Calculated properties

Compound, Symmetry, Method, Result
RuY6O12, #148, DFT-r2SCAN, ρ_calc 5.38 g/cm^3; E_compound − E_competing phases 15 meV/atom; atomisation energy per atom 6.70 eV atom⁻¹
Al7In8ScZn8O32, #42, r²SCANh, V/N 12 A^3/atom